NiVPt in P4/mmm, (2+2) SL; DFT-PBEsol; calculated band gap: 0.0 eV
Al₃Ga₃P₄As₂ in Cm, (1+1) SL; PBEsol+D3; calculated band gap: 1.2 eV
PtSeTe, isolated sheet; PBE+D3(BJ); calculated band gap: 1.0 eV
BiSbSe₃, isolated sheet, bilayer, 0° twist, Se over deeper-lying Se; hybrid DFT (HSE06); calculated band gap: 0.8 eV
Zn₄S₂TeSe in P4̄m2, (1+1) SL; HSE06@PBE; calculated band gap: 2.0 eV
InGaAl4P2As4 in Pmm2, 1 + 1 superlattice; PBE0@PBE (remark: doubtful: differences from other cells or methods may come from unequal k-meshes, smearings or other settings); calculated band gap: 2.8 eV
BiRuO₃ in R3c; hybrid DFT (HSE06); calculated band gap: 0.0 eV
In₄P₂SbAs in Pmm2, (1+1) SL; DFT (r2SCAN); calculated band gap: 0.2 eV